Calculated properties

When an O atom (bonded to 2 In and 1 Ga; 2.80 Å from the defect) at an O vacancy holding one H (charge -1; as H on metal; the missing O was bonded to 2 In and 2 Zn; nearest metals Zn at 1.9 Å, In at 2.1 Å, Zn at 2.7 Å, In at 3.0 Å and Ga at 3.2 Å) in In-Ga-Zn oxide (amorphous, 1:1:2 metal atomic ratio) is calculated with LAK on r²SCAN geometries (remark: such values missed their lab check; a learned potential made the glass; metals trap two of the electrons, and in HSE06 such forms are almost never as stable as charge +1), the quadrupole coupling C_Q of ¹⁷O is 3.75 MHz.

We ran PBEsol ΔSCF on r²SCAN+rVV10 geometries on a surface Zr atom (bonded to 7 O, and to F of the adsorbate; 1.4 Å below the adsorbate-free surface's top heavy atom) beside reacted CF2 (split into CF (on O and Zr) and F (on Zr)) on clean m-ZrO$_{2}$($\bar{1}$11) (areal coverage of 0.75 per square nanometer) (remark: its lab check passed, but had no case like this; its calibration, in a metal, may not carry over; other products may be lower; less sure for a transition metal in a compound) and found that its core-level Zr 3d5/2 binding energy (from the vacuum level of the adsorbate-free surface, calibrated to one measured line) is 186.22 eV.

We ran LAK on r²SCAN geometries on BN in the cubic F-43m structure with 6.25% of the B atoms replaced by Si (5.3×10²¹ cm⁻³) (periodic neutral impurities, r2SCAN lattice of the undoped host, spin-orbit coupling neglected) (remark: the same calculation in HSE06 missed its lab check) and found that its calculated change in the band gap (undoped host with as many electrons in jellium) is -0.099 eV, its optical effective mass (undoped host with as many electrons in jellium) is 0.482 m_e and its unscreened plasma energy (undoped host with as many electrons in jellium) is 3.90 eV.

When silver interstitial in methylated silica glass (SiCOH) with two methyls per three silicon atoms (charge state -1, averaged over the lowest-energy site in each cell) is calculated with r2SCAN meta-GGA (remark: the glass is a bond-switching model), the Bader charge of Ag is 0.11 e and the net spin moment is 0.0 μB.

We ran r²SCAN+rVV10 on a 3-atom Zn cluster on bare cubic TaN(100), distorted (lowest form found, unreacted with the surface) (remark: this method missed its lab check; the slab's magnetism may be an artefact; a soft, vacancy-free slab, unlike the real crystal) and found that its binding energy per atom against isolated adatoms (positive if bound) is 0.29 eV, its energy to detach one atom as an isolated adatom is 0.57 eV, its energy per atom relative to the bulk metal is 0.59 eV and its binding energy per atom against free atoms (positive if bound) is 1.10 eV.

We ran PBEsol on r²SCAN geometries on V migration by the vacancy mechanism in Ti2AlC in P63/mmc (starting from V on Al's site and a vacancy of Al, whose lowest pair has V moved to Ti's site) (remark: the same calculation in r2SCAN missed its lab check; an upper bound) and found that its activation energy of diffusion at a fixed vacancy concentration is 0.87 eV.

We ran HSE06 (relaxed in HSE06) on amorphous gallium zinc oxide (1:2 Ga:Zn) with one O replaced by F (O site with Ga–O = 1.77 Å and Zn–O = 1.90, 1.96 Å before defect formation) (remark: a learned potential made the glass; not checked against measurements; one site in one model) and found that its reaction energy of filling the O vacancy (negative if favourable) (from ½F2, charge 0 when empty and +1 when filled, Fermi level at the conduction band minimum) is -3.74 eV and its reaction energy of filling the O vacancy (negative if favourable) (from ½F2, charge +2 when empty and +1 when filled, Fermi level at the conduction band minimum) is -5.33 eV.

When an O atom (bonded to 4 In; 3.86 Å from the defect) at an O vacancy (charge +2; the missing O was bonded to 4 In; nearest metals In at 2.2 Å, In at 2.6 Å, In at 2.7 Å, In at 2.8 Å and In at 3.6 Å) in amorphous-phase In$_{2}$O$_{3}$ is calculated with r2SCAN meta-GGA (remark: not checked against measurements; a learned potential made the glass; includes a lasting rearrangement of the glass; without the cell's charged background, about 0.2 eV higher per unit of positive charge; with the core hole its sign may differ), the initial-state O 1s binding-energy shift (relative to its element's mean in the defect-free film) is 0.57 eV and the initial-state O 1s binding-energy shift (relative to the same atom without the defect) is -0.01 eV.

We ran r2SCAN meta-GGA on the F-decorated V_O near the interface of SiO$_{2}$ on relaxed (unstrained) Si$_{0.25}$Ge$_{0.75}$(001) (z = 0.0 Å into amorphous SiO$_{2}$, with z = 0 at interface 1) (remark: one site in one model; its depth differs with its charge; not checked against measurements) and found that its passivation reaction energy (negative if exothermic) exchanging atoms with F2 molecules (Fermi level at mid-gap of Si0.25Ge0.75) is -3.14 eV and its passivation reaction energy (negative if exothermic) from HF, releasing 1/2 H2 (Fermi level at mid-gap of Si0.25Ge0.75) is -0.32 eV.

When a free-standing (001) film of 6 cation layers cut from polar orthorhombic (Pca21) Hf0.5Zr0.5O2 (polar axis c, Hf and Zr in alternate planes, 1×2 cell, with 2 × (OH⁻ added on the positive face and H⁺ added on the negative face), doped with 1 Ge for Hf per 53 Å² cell, dopants in the middle layers) is calculated with r²SCAN+rVV10 (remark: not checked against measurements), the mean change on doping in the bond vectors of cation layer 1 (counted from the polarization's positive face) is 0.03 Å, the mean change on doping in the bond vectors of cation layer 2 (counted from the polarization's positive face) is 0.04 Å, the mean change on doping in the bond vectors of cation layer 3 (counted from the polarization's positive face) is 0.12 Å, the mean change on doping in the bond vectors of cation layer 4 (counted from the polarization's positive face) is 0.23 Å, the mean change on doping in the bond vectors of cation layer 5 (counted from the polarization's positive face) is 0.10 Å and the mean change on doping in the bond vectors of cation layer 6 (counted from the polarization's positive face) is 0.06 Å.

When an added F atom (bonded to 1 Si at 1.61 Å; 0.3 Å into the amorphous SiO2 from the interface) at a Si dangling bond (backed by two Si and one Ge) with added F (charge 0; 0.3 Å into the Si0.75Ge0.25 from the interface) in a stack of SiO2 on Si0.75Ge0.25(110) strained to Si is calculated with HSE06 ΔSCF (remark: atoms' shifts narrowly missed their lab check; one small model of the interface), the core-level F 1s binding energy (from the valence band maximum of Si0.75Ge0.25, calibrated to one measured line) is 684.83 eV.

We ran HSE06 on r²SCAN geometries on a Ga atom (bonded to 4 O; 3.16 Å from the defect) at an O vacancy (charge +2; the missing O was bonded to 1 In, 1 Ga and 1 Zn; nearest metals Zn at 2.2 Å, In at 2.4 Å, Ga at 2.7 Å, Ga at 3.2 Å and Ga at 3.8 Å) in In-Ga-Zn oxide (amorphous, 1:4:1 metal atomic ratio) (remark: such values missed their lab check; a learned potential made the glass) and found that its quadrupole coupling C_Q of ⁷¹Ga is 16.8 MHz.

When the gas-phase reaction Ru(C2H5)Cp(CO)2 + C6H5OH → Ru(OC6H5)Cp(CO)2 + C2H6 (second reactant: a molecular model of a phenolic hydroxyl; surface modeled: an oxidised carbon mask, or a resist) is calculated with PW6B95-D3(BJ)//ωB97X-D3(BJ) (remark: not checked against measurements), the transition-state enthalpy at 298 K (relative to the separated reactants, singlet path, step 2 of 2) is 82.0 kJ/mol.

When acid hydrolysis of the Si–F bond in Si(OH)$_{3}$-F by aqueous H$_{3}$O⁺ (cluster-continuum, 1 added explicit waters, etchant at 1 M, addition–elimination via an adduct) is calculated with ωB97M-V/SMD//B3LYP-D4 (remark: this method missed its lab check; with so few waters the barrier may be far off), the gas-phase electronic part of the Gibbs energy barrier at 25 °C is -25.6 kJ/mol, the continuum solvation part of the Gibbs energy barrier at 25 °C is 83.4 kJ/mol, the zero-point part of the Gibbs energy barrier at 25 °C is 9.4 kJ/mol, the thermal enthalpy part of the Gibbs energy barrier at 25 °C is -0.8 kJ/mol and the entropic (-TΔS) part of the Gibbs energy barrier at 25 °C is 44.4 kJ/mol.

We ran r²SCAN+rVV10 on TiO$_{2}$:In,Sb (rutile, 1 In_Ti + 1 Sb_Ti in 16 f.u.) (lowest-energy configuration found, relaxed to zero stress, space group P1, parent rutile axes with a ≤ b) (remark: this method missed its lab check; the rutile cell can't hold a distortion that may lower it; functionals disagree on whether it's polar; the cell is polar, so this may be a frozen ferroelectric's response; undoped rutile TiO2 comes out much too soft) and found that its soft-mode frequency along a is 46 cm-1, its soft-mode frequency along b is 46 cm-1, its soft-mode frequency along c is 46 cm-1, its soft-mode share of the ionic permittivity along a is 0.11, its soft-mode share of the ionic permittivity along b is 0.39 and its soft-mode share of the ionic permittivity along c is 0.56.

When the second reaction intermediate (IM2) in the aqueous-phase In–Sb scission of the InSb model cluster In(OH)$_{2}$(H$_{2}$O)-SbH$_{2}$ by HBr (3 further explicit waters, etchant at 1 mol/L, its parts already together, a path on which the metal first binds the new group; at this point: with the bond whole and a new group other than water on the metal) is calculated with ωB97M-V/SMD//B3LYP-D4, the In-Sb Wiberg bond order (bond to the leaving group) is 0.42, the intrinsic atomic orbital charge on the central In is 1.27 e, the intrinsic atomic orbital charge on the leaving Sb is 0.51 e and the In-Br Wiberg bond order (new bond) is 0.65.

When interstitial H in the Pt(111) subsurface (least strongly bound atom of the H adlayer (10.6 nm⁻², 5 per cell), lowest-energy site at a depth of up to 2.15 Å, other adatoms remaining on the surface) is calculated with rev-vdW-DF2, the height of H above the clean surface's top atoms is -1.34 Å, the distance from H to the nearest Pt is 1.76 Å, the distance from H to the nearest other H of the layer is 2.94 Å and the Bader charge of H is 0.03 e.

When an ordered monolayer of the thiol C11H22S (R-SH → RS* + ½ H2, R = undec-10-enyl) on pristine (111) facet of Ag (packing density 4.63 molecules/nm², 1 per supercell) is calculated with optB88-vdW on rev-vdW-DF2 geometries (remark: not checked against measurements; without the metal adatoms that real thiolates bind), the reaction energy per molecule (from the uncoated surface and the gas, negative if favourable) is -1.91 eV.

When an excess helium atom in a-WN (in one cell, at the most stable site, with nearby atoms N 2.33, N 2.40, N 2.44, W 2.45, N 2.48, N 2.60, N 2.63, N 2.64, W 2.93, W 2.98, W 3.07, W 3.07, W 3.12 Å away, without zero-point energy) is calculated with RPBE on rescaled r²SCAN geometries (remark: not checked against measurements; a learned potential made the glass), the solution energy at the most stable site (per atom, from He gas) is 0.76 eV.

When an O atom (bonded to 3 Ga; 3.74 Å from the defect) at interstitial H (charge +1; as a hydroxyl; nearest metals Ga at 2.3 Å, Ga at 2.3 Å, Ga at 2.5 Å, Ga at 3.3 Å and Ga at 3.3 Å) in amorphous Ga-Zn oxide (Ga:Zn = 5:1) is calculated with HSE06 on r²SCAN geometries (remark: such values missed their lab check; a learned potential made the glass), the quadrupole coupling C_Q of ¹⁷O is 5.51 MHz.

When the removal of one surface atom as NbF5(g) on initially bare NbN(100) after substitution of 2.6 N per nm², each by 3 F (periodic surface cell, 0.78 nm² in area) is calculated with r²SCAN+rVV10 (remark: not checked against measurements; an upper bound), the removal energy (at the easiest site found, with any ligands taken from the surface) is 4.80 eV.

We ran ωB97M-V//ωB97X-D3(BJ) on the W(CH$_{2}$)(CH$_{3}$)$_{5}$ + H$_{2}$O abstraction channel of the gas-phase W(CH$_{3}$)$_{6}$ + OH reaction (remark: this method missed its lab check on transition metals' reaction enthalpies; a species has a lower, rearranged form) and found that its reaction enthalpy at 298 K is -84.2 kJ/mol, its Gibbs energy of reaction at 100 °C and 1 bar is -95.1 kJ/mol, its Gibbs energy of reaction at 200 °C and 1 bar is -97.7 kJ/mol, its Gibbs energy of reaction at 300 °C and 1 bar is -100.3 kJ/mol and its Gibbs energy of reaction at 400 °C and 1 bar is -102.9 kJ/mol.

When an O atom (neighbours Ga at 1.85 Å (which has 5 O), Ga at 1.87 Å (5 O), In at 2.21 Å (5 O)) in In-Ga-Zn oxide (amorphous, 2:3:1 metal atomic ratio) (defect-free quenched configuration #8) is calculated with r2SCAN meta-GGA (remark: not checked against measurements; a learned potential made the glass), the initial-state O 1s binding-energy shift (relative to its element's mean in the defect-free film) is -0.10 eV.

We ran r2SCAN meta-GGA on an O atom (bonded to 3 Ga; 3.48 Å from the defect) at an O vacancy with two H 3.4 and 5.8 Å away (charge +2; as one H on metal and a hydroxyl; the missing O was bonded to 2 Ga and 1 Zn; the metals nearest to the vacant site are Ga at 1.7 Å, Ga at 2.0 Å, Zn at 2.2 Å, Ga at 3.3 Å and Zn at 3.4 Å) in amorphous ternary oxide containing gallium and zinc in a mole ratio of 2 to 1 (remark: such values missed their lab check; a learned potential made the glass; includes a lasting rearrangement of the glass) and found that its quadrupole coupling C_Q of ¹⁷O is 4.99 MHz and its field-gradient asymmetry η is 0.49.

We ran ωB97X-D3(BJ) on the activated complex of the insertion Ti(CH$_{3}$)Cl$_{3}$(g) + SiF$_{2}$(g) → Ti(SiF$_{2}$CH$_{3}$)Cl$_{3}$(g) (S = 0 pathway) and found that its magnitude of the imaginary frequency is 94 cm-1 and its total Hirshfeld charge on the first reactant's atoms is 0.00 e.

When a Sn atom occupying an In lattice site next to a W atom occupying an In lattice site in InGaZnO$_{4}$ in P2/m (cation-ordered, two In sites, one 6-fold O-coordinated at a mean 2.19 Å, the other 6-fold O-coordinated at a mean 2.19 Å, total moment 1 μB (charge +3) and 2 μB (charge +2), metastable at charge +2) is calculated with DD-r²SCAN + one-dimensional multiphonon theory with HSE06 coupling (remark: the pair isn't bound at some charges; the carrier changes its orbital on the way; from an extrapolated curve; near or past the s-wave limit, so it only shows fast capture; such values missed their lab check badly, and real capture can be far faster), the direct multiphonon capture cross-section at 300 K (electron capture at charge +3) is 2.8e-13 cm².

We ran PBEsol on r²SCAN+rVV10 geometries on a VN(001)/P4mm-BaTiO$_{3}$(001)/VN(001) capacitor under short-circuit boundary conditions (16 cation planes thick, ending in TiO2 below and BaO above, rock-salt VN strained to fit the film, abrupt single-domain model, polarized away from the top interface) (remark: the same calculation in HSE06 missed its lab check; carriers spilled into the film in r2SCAN+rVV10, so barriers and fields reflect a pinned band edge, not the interface) and found that its electron barrier (interface that the polarization points away from) is -0.43 eV, its electron barrier (interface that the polarization points toward) is -0.11 eV, its hole barrier (interface that the polarization points away from) is 2.26 eV and its hole barrier (interface that the polarization points toward) is 1.94 eV.

When Mo(C$_{6}$H$_{6}$)$_{2}$* dissociation to Mo(C$_{6}$H$_{6}$)* + C$_{6}$H$_{6}$* on β-Mo$_{2}$N(001) (Mo/N termination) is calculated with harmonic transition-state theory on r²SCAN+rVV10//rev-vdW-DF2 (remark: the same calculation in rev-vdW-DF2 missed its lab check on barriers; an adsorbed state has a lower form, perhaps behind a barrier; the path may rise further; a lower path, on which other bonds change too, may exist; only an estimate, as no saddle converged), the log10 of the forward rate constant in s⁻¹ (200 °C) is 0.0, the log10 of the forward rate constant in s⁻¹ (300 °C) is 2.3 and the log10 of the forward rate constant in s⁻¹ (400 °C) is 3.8.

We ran ωB97X-D3(BJ) on the transition state of the gas-phase ligand exchange SiHCl3 + Ga(CH3)3 → SiHCl2CH3 + Ga(CH3)2Cl (singlet path) and found that its Ga-Cl distance (forming bond) is 2.34 Å and its Ga-Cl Mayer bond order (forming bond) is 0.51.

We ran a mean-field microkinetic model on RPBE//rev-vdW-DF2 (worse than guessing on published processes) on thermal ALD of NiSi on Ni/Si-terminated NiSi(010) (axes b < a < c) from Ni(EtCp)2, then Si2H6 (doses: 10 Pa for 2 s then 100 Pa for 10 s, with 5 s purges) (remark: this model missed its lab check; may include a sideways shift of the top layer, which this method favours; growth from the precursor alone may be false; the model has no sink for the precursor's carbon, so any that stays limits growth; no growth of NiSi; that may be false, as this functional puts deposition too far uphill) and found that its net Ni growth per cycle (400 °C) is 0.00 atoms/nm² and its net Si growth per cycle (400 °C) is 0.00 atoms/nm².

When an ordered monolayer of the carboxylic acid C12H24O3 (R-COOH → RCOO* + ½ H2, R = 11-hydroxyundecyl) on bare (110) surface of RuAl (packing density 3.99 molecules/nm², 1 per supercell) is calculated with BEEF-vdW on rev-vdW-DF2 geometries (remark: this kind of calculation missed its lab check; r2SCAN+rVV10's magnetism here may be an artefact; such changes were mostly too negative), the change in work function on coating is -0.93 eV.

When PH3 adsorbed on β-Si3N4(0001) with 6.0 Si-H and 6.0 NH per nm² (coverage 0.67 per nm², intact) is calculated with r²SCAN+rVV10, the shortest nonbonded distance from adsorbate P to surface H is 2.82 Å and the largest change in P-H bond length on adsorption is -0.002 Å.